* CoMg4 (I4/m, No. 87), Li replacing Mg, 1 of 20 replaced: AM05 (remark: doubtful: it includes the strain energy of another functional's geometry) substitutional energy 0.27 eV